formula & symmetry & functional & volume [Å³/atom] \\
\hline
In2SbAsS6Se2 & P1 & PBEsol & 27 \\
ZnAg$_{2}$Ba$_{2}$O$_{2}$Se$_{2}$ & I4/mmm, No. 139 & r2SCAN & 20 \\
Co2Hf3Si4 & C2/m & MACE-MPA-0 (machine-learned potential) & 15 \\
NbW3 & Immm & PET-OMAD-S (machine-learned potential) & 16 \\
GaAgAu$_{2}$Ba & I-4m2, No. 119 & PBEsol & 23 \\
full-Heusler AlMn$_{2}$Ti & - & SevenNet-0 (machine-learned potential) & 13 \\
Ba8Zn3HgO12 & P1 & PBEsol & 17 \\
Al$_{4}$Se$_{3}$SCl$_{4}$ & P3m1, No. 156 & rev-vdW-DF2 & 25 \\
Mo$_{2}$TaW$_{6}$Nb$_{3}$ & Immm, No. 71 & PET-OMat-S (machine-learned potential) & 17 \\
InNi$_{2}$PdSb & P3m1, No. 156 & PET-OMat-S (machine-learned potential) & 17 \\
AlGa$_{2}$Ta & I4/mmm, No. 139 & r2SCAN & 15 \\
AgPS & Pnma, No. 62 & r2SCAN & 21 \\